Simulation summary

V_O near the orthorhombic Hf₀.₅Zr₀.₅O₂(100)/amorphous SiO₂ interface, site in the amorphous SiO₂ film, 1.9 Å off interface 1, CN = 2 (Si)
functional: HISS
remark: one site in one model; a metastable level in HSE06; the defect moves or rebonds away from this site; a nearby site is lower; a lower state of another sort isn't counted; not converged with the cell's size; the same calculation in HSE06 missed its lab check
E(+2/+1) − E_v, orthorhombic Hf₀.₅Zr₀.₅O₂: 4.20 eV